Simulation summary

We ran HSE06 ΔSCF on HSE06+D3(BJ) geometries on a Hf atom (bonded to 5 O at 1.94 to 2.56 Å and 1 S at 2.93 Å; 2.0 Å from the defect's centre; 1.4 Å into the amorphous HfO2 from the interface) at an O dangling bond (backed by two Hf) (charge -1; 1.2 Å into the amorphous HfO2 from the interface) in a stack of amorphous HfO₂ on single-layer WS₂ (remark: atoms' shifts narrowly missed their lab check; one small model of the interface; the frozen core made Hf's shifts 21% too large in test molecules) and found that its EB(Hf 4f, with defect) − EB(Hf 4f, same atom without defect) is -0.73 eV.
We ran r2SCAN ΔSCF on a Hf atom (bonded to 1 H at 1.99 Å and 6 O at 2.04 to 2.39 Å; bonded to the added H; 2.7 Å into the orthorhombic Hf0.5Zr0.5O2 from the electrode's outer plane that the polarization points towards) at H on O's site (1.9 Å into the orthorhombic Hf0.5Zr0.5O2 from the electrode's outer plane that the polarization points towards) in a stack of TiN(111)–orthorhombic Hf₀.₅Zr₀.₅O₂–TiN(111) sandwich structure with its oxygen content raised by 5.6 atoms/nm² (remark: atoms' shifts narrowly missed their lab check; one small model of the interface; the oxide has a head-to-head domain wall; without the defect, a final state screened by an electron from the metal, up to 1 eV under the poorly screened one; a final state screened by an electron from the metal, up to 1 eV under the poorly screened one; the frozen core made Hf's shifts 21% too large in test molecules) and found that its EB(Hf 4f, with defect) − EB(Hf 4f, same atom without defect) is -1.11 eV.
We ran r2SCAN ΔSCF on HSE06 geometries on a Hf atom (bonded to 6 O at 1.98 to 2.22 Å; 2.0 Å from the defect's centre; at the interface) at an O vacancy with added 2 H (charge +4; 1.0 Å into the amorphous HfO2 from the interface) in a stack of amorphous HfO2 on amorphous InGa3Zn2O8 (remark: atoms' shifts narrowly missed their lab check; one small model of the interface; includes a wider rearrangement of the stack; the passivant doesn't stay bonded at the defect; the frozen core made Hf's shifts 21% too large in test molecules) and found that its EB(Hf 4f, with defect) − EB(Hf 4f, same atom without defect) is 0.97 eV.
When Hf on Si's site next to interstitial Li in alpha-quartz SiO2 (P3221) (charge +1, atom: Hf with 4 O at 1.90 to 1.97 Å, part of the defect) is calculated with PBEsol ΔSCF on r2SCAN geometries (remark: such values missed their lab check, which had only other elements; the frozen core may make Hf's shifts 10 to 20% too large), the Hf 4f binding energy minus that of hafnium substituting for silicon in charge state 0 is 1.26 eV.
We ran HSE06 ΔSCF on a Hf atom (bonded to 6 O at 2.06 to 2.42 Å; 2.1 Å from the defect's centre; 6.8 Å into the amorphous HfO2 from the interface) at an O vacancy (charge 0; 5.3 Å into the amorphous HfO2 from the interface) in a stack of (001)Si/HfO₂ structure (remark: atoms' shifts narrowly missed their lab check; one small model of the interface; the frozen core made Hf's shifts 21% too large in test molecules) and found that its ΔEB(Hf 4f) referenced to the average line position inside the a-HfO₂ layer without the defect is -0.64 eV.
When a Hf atom (bonded to 5 O at 1.97 to 2.22 Å; 2.3 Å from the defect's centre; 1.4 Å into the amorphous HfO2 from the SiO2/HfO2 interface nearest the channel's upper face) at an O vacancy (charge 0; 0.6 Å into the amorphous SiO2 from the SiO2/HfO2 interface nearest the channel's upper face) in a stack of Si(110)/SiO₂/HfO₂ stack is calculated with r2SCAN ΔSCF on HSE06 geometries (remark: atoms' shifts narrowly missed their lab check; one small model of the interface; without the defect, a final state kept from drawing electrons into an empty level; a final state kept from drawing electrons into an empty level; the frozen core made Hf's shifts 21% too large in test molecules), the EB(Hf 4f, with defect) − EB(Hf 4f, same atom without defect) is -0.41 eV.
We ran r2SCAN ΔSCF on HSE06+D3(BJ) geometries on a Hf atom (bonded to 5 O at 1.90 to 2.12 Å; 2.2 Å from the defect's centre; 5.2 Å into the amorphous HfO2 from the interface) at an O vacancy (charge +2; 3.1 Å into the amorphous HfO2 from the interface) in a stack of amorphous HfO₂ on single-layer MoS₂ (remark: atoms' shifts narrowly missed their lab check; one small model of the interface; the frozen core made Hf's shifts 21% too large in test molecules) and found that its EB(Hf 4f, with defect) − EB(Hf 4f, same atom without defect) is 0.78 eV.
When the silicon-sulfur pair (SiHf–SO) in m-hafnium dioxide (charge 0, on the O site with 4 Hf at 2.14 to 2.25 Å, atom: Hf with 6 O at 2.02 to 2.24 Å and 1 S at 2.50 Å, 2.5 Å from the defect) is calculated with r2SCAN ΔSCF (remark: such values missed their lab check, which had only other elements; the frozen core may make Hf's shifts 10 to 20% too large), the EB(Hf 4f) − EB(Hf 4f, perfect crystal) is -0.41 eV, the initial-state contribution to the Hf 4f core-level shift relative to the perfect crystal is -0.30 eV and the final-state contribution to the Hf 4f core-level shift relative to the perfect crystal is -0.11 eV.